First-principles data

the (1 0 0) LaRh2SbAs surface (P4/nmm, No. 129) (8.8 Å thick) was studied in DFT (LDA), where its density of states within about 0.2 eV of the Fermi level equals 0.612 states/eV per atom.